Computed values

Calculations on trigonal tellurium with PBE+D3(BJ) yield a mass density of 6.606 g/cm^3, an average nearest-neighbor distance of 2.916 Å, an a of 4.315 Å, a c of 5.967 Å and a mean bond length between the Te site and its 2 nearest neighbours of 2.916 Å. In the lab, Te (P3121) shows a density of 6.24 g/cm³ (hexagonal-rhombohedral, metallic) and a = 4.457, c = 5.927 Å (A8 (Se type), hexagonal, 298 K).

With LAK, we obtain for ordered CsSnCl1.5Br1.5 in P-4m2 (remark: doubtful: it includes the strain energy of another functional's geometry) a formation enthalpy of -1.57 eV per atom.

Calculations on Bi5 K1 O18 V4 in Cm with PBE+U yield a magnetic moment of 0.00 μB/atom.

Calculations on zeta-FeZn13 (+3% shear strain between [100] and [010]) with PBEsol yield an average nearest-neighbor distance of 2.526 Å, a distance from iron to the closest atom in its first coordination shell of 2.506 Å and a maximum first-shell Fe–neighbour separation r_max of 2.576 Å.

Calculations on Sr2ZrRuO6 in C2/m (-0.75% uniaxial strain along [100]) with PBE yield a density of electronic states g(E) within roughly 0.2 eV on either side of the Fermi level of 0.270 states/eV per atom, a spin polarization near the Fermi level of -98.34 %, a largest atomic spin magnetic moment of 1.344 μB, an energy relative to the unstrained structure of 0.436 meV/atom and a uniaxial stress (tension positive) of -1.441 GPa.

Calculations on Mo1 Re1 S3 Te1 in P3m1 with PBE+D3(BJ) yield a density of electronic states g(E) within roughly 0.2 eV on either side of the Fermi level of 0.356 states/eV per atom.

Calculations on Ba2NiMoSe6 in Fm-3m with PBEsol (remark: doubtful) yield a magnetic moment of 0.14 μB/atom.

With LDA, we obtain for S3 Se1 Ti1 W1 in P3m1 a density of electronic states g(E) within roughly 0.4 eV on either side of the Fermi level of 0.303 states/eV per atom.

Calculations on zinc metasilicate in R32 (-2% uniaxial strain along [0001]) with PBEsol yield an a of 4.937 Å, a c of 12.52 Å, a mass density of 5.334 g/cm^3, an average nearest-neighbor distance of 1.832 Å, a distance from silicon to the closest atom in its first coordination shell of 1.784 Å and a maximum first-shell Si–neighbour separation r_max of 1.838 Å. As measured, unstrained ZnSiO3 (amorphous) has a density of 3.86 g/cm³ (glass).

Calculations on In5AlN5P in P3m1 with MACE-MPA-0 (machine-learned potential) yield an elastic tensor component C44 of 25.21 GPa.

Calculations on Hg3Zn2CdS3Se3 in P31m with GLLB-SC yield an electron effective mass of 0.07 m_e.

With WC, we obtain for Bi1 Cu1 Li2 in Fm-3m a density of electronic states g(E) within roughly 0.2 eV on either side of the Fermi level of 0.339 states/eV per atom and an avg. Fermi velocity vF of 7.374 10⁵ m/s.

Calculations on CaNi2P2 in I4/mmm (on the lattice of LaNi2P2) with PBE yield a density of electronic states g(E) within roughly 0.2 eV on either side of the Fermi level of 0.474 states/eV per atom.

With PBE, we obtain for PbCdSSe in Pmm2 a V/N of 27.4 Å³ per atom.

Calculations on Al2 La1 O6 Y1 in P-3m1 with PBE (remark: without LO-TO splitting) yield an ω_max(Γ) of 856 1/cm.

With revPBE, we obtain for Cd2SSe in P3m1 a V/N of 28.6 Å³ per atom.